First-principles data

When a C atom (bonded to 3 C and Mg; one of 2 alike) of intact adsorbed Mg(EtCp)2 on α-cristobalite SiO2(101) slab with single (Q3) silanols at a coverage of 4.9 nm⁻² (adsorbed at a surface density of 0.61 × 10¹⁴ per cm²) is calculated with r²SCAN on r²SCAN+rVV10 geometries, the Q_Bader of C (ground state) is -0.18 e, the C Bader charge (core-hole state, incl. hole charge) is -1.27 e, the extra electrons in the adsorbate's Bader volumes with the core hole relative to the ground state (overestimate of charge transfer) is 0.06 and the peak-to-peak variation of the initial-state carbon 1s shift among like atoms is 0.13 eV.
We ran r²SCAN on r²SCAN+rVV10 geometries on a C atom (bonded to H and 2 C, and to 2 Ru of the surface) of intact adsorbed (benzene)(1,3-cyclohexadiene)ruthenium on clean Ru(0001) (adsorbed at a surface density of 0.99 × 10¹⁴ per cm²) (remark: partly dissociated, with a bond stretched by over 18%; at best metastable, as a reacted form is lower) and found that its Q_Bader of C (ground state) is -0.24 e, its C Bader charge (core-hole state, incl. hole charge) is -1.18 e and its extra electrons in the adsorbate's Bader volumes with the core hole relative to the ground state (overestimate of charge transfer) is 0.91.
We ran r²SCAN on r²SCAN+rVV10 geometries on a C atom (in C9H17HfN2; bonded to H, 2 C and Hf; one of 5 alike) of reacted HfCp(NMe2)3 (split into C9H17HfN2 (on Mo and O) and C2H6N (on Mo)) on Mo(110) with half a monolayer of O adsorbed at three-fold hollows in a (2×1) pattern (adsorbed at a surface density of 0.89 × 10¹⁴ per cm²) (remark: other products may be lower) and found that its Q_Bader of C (ground state) is -0.13 e, its C Bader charge (core-hole state, incl. hole charge) is -1.29 e, its extra electrons in the adsorbate's Bader volumes with the core hole relative to the ground state (overestimate of charge transfer) is 0.57 and its peak-to-peak variation of the initial-state carbon 1s shift among like atoms is 0.13 eV.
We ran r²SCAN on r²SCAN+rVV10 geometries on a C atom (bonded to 3 H and N; one of 2 alike) of intact adsorbed SiMe3(NMe2) on bare, unpassivated (0001) surface of the α polymorph of Al2O3 (adsorbed at a surface density of 0.73 × 10¹⁴ per cm²) and found that its Q_Bader of C (ground state) is 0.28 e, its C Bader charge (core-hole state, incl. hole charge) is -0.81 e and its extra electrons in the adsorbate's Bader volumes with the core hole relative to the ground state (overestimate of charge transfer) is 0.09.
We ran r²SCAN on r²SCAN+rVV10 geometries on a C atom (bonded to 2 H and 2 C; one of 2 alike) of intact adsorbed BuOH on bare, unpassivated (100) TiN (adsorbed at a surface density of 0.86 × 10¹⁴ per cm²) and found that its Q_Bader of C (ground state) is 0.17 e and its peak-to-peak variation of the initial-state carbon 1s shift among like atoms is 0.25 eV.
We ran r²SCAN on r²SCAN+rVV10 geometries on a C atom (bonded to 3 F and C; C-F 1.34 to 1.35 Å, C-C 1.52 Å) of intact adsorbed hexafluoroacetylacetone (enol) on clean Rh(111) (adsorbed at a surface density of 1.01 × 10¹⁴ per cm²) and found that its Q_Bader of C (ground state) is 1.83 e, its C Bader charge (core-hole state, incl. hole charge) is 0.84 e and its extra electrons in the adsorbate's Bader volumes with the core hole relative to the ground state (overestimate of charge transfer) is 0.66.
When a C atom (in C6H10; bonded to 2 C, and to Cl of the surface) of reacted 3-hexyne (turned into C6H10Cl (with Cl from the slab, on Si)) on Cl-covered Si(100)-p(2×1) with all dimers doubly occupied (one Cl per dimer Si) (adsorbed at a surface density of 0.85 × 10¹⁴ per cm²) is calculated with r²SCAN on r²SCAN+rVV10 geometries (remark: other products may be lower), the Q_Bader of C (ground state) is -0.17 e, the C Bader charge (core-hole state, incl. hole charge) is -0.96 e and the extra electrons in the adsorbate's Bader volumes with the core hole relative to the ground state (overestimate of charge transfer) is 0.73.
We ran r²SCAN on r²SCAN+rVV10 geometries on a C atom (bonded to O and 2 C; one of 2 alike) of intact adsorbed acetylacetone (enol) on fluorinated monoclinic HfO2(-111) with a surface F density of 18.3 × 10¹⁴ cm⁻² (adsorbed at a surface density of 0.76 × 10¹⁴ per cm²) (remark: the surface is metastable, as it has a lower form; a bond of the surface opens) and found that its Q_Bader of C (ground state) is 0.71 e, its C Bader charge (core-hole state, incl. hole charge) is -0.35 e and its extra electrons in the adsorbate's Bader volumes with the core hole relative to the ground state (overestimate of charge transfer) is 0.15.
We ran DFT (r2SCAN) on a N-site vacancy paired with a C-for-N substitution in AlN (charge +2, atom: C with 4 Al at 1.85 to 1.94 Å, part of the defect) and found that its QTAIM atomic charge of C in the ground state is -2.87 e.